Simulation summary

hexagonal Sc3YN2 (P6_3/mmc, #194), at 4 GPa
functional: DFT (r2SCAN)
change in volume: -3.865 %

rhombohedral B2Al5As4Bi3 (R3m, #160), at 2 GPa
functional: DFT (r2SCAN)
change in volume: -2.837 %

Ni2Pd4Cu3Sn3 (P3m1), at 4 GPa
functional: DFT (r2SCAN)
change in volume: -2.390 %

rhombohedral Tl4MnSnF12 (R-3m, #166), at 4 GPa
functional: DFT (PBEsol)
change in volume: -11.89 %

trigonal ordered Ga0.5Al1.5BN3 (P3m1, #156), at 10 GPa
functional: DFT (r2SCAN)
change in volume: -3.850 %

tetragonal Fe4Ni5 (I4/m, #87), at 5 GPa
functional: DFT (PBEsol)
change in volume: -2.224 %

AgCu2S2O10 (C2/m), at 5 GPa
functional: DFT (r2SCAN)
change in volume: -8.231 %

rhombohedral ordered In0.5Ga1.5NAs (R3m, #160), at 4 GPa
functional: DFT (r2SCAN)
remark: doubtful: the cell's symmetry or starting geometry may have kept it from a lower structure
change in volume: -3.976 %